{"formula": "ScZn2", "sg": "P-62m", "xc": "r2SCAN", "Drude plasma frequency [eV]": 3.85, "root mean square (RMS) electron velocity on the Fermi surface [×10⁵ m/s]": 4.96, "ρλ [×10⁻¹⁶ Ω m²]": 16.9, "ħω_p,min [eV]": 2.67, "largest principal plasma frequency [eV]": 5.51, "resistivity–mean free path product along the best axis [×10⁻¹⁶ Ω m²]": 8.39}
{"formula": "potassium lithium thallium fluoride (KLiTlF5)", "sg": "#15", "xc": "r2SCAN", "formation energy from the elements [eV/atom]": -2.57}